{"formula": "PtZrS2Se2", "case": "two-dimensional structure, in-plane strain: +0.8%, biaxial", "xc": "GFN1-xTB (tight binding)", "remark": "doubtful", "electron effective mass m* [mₑ]": 0.69}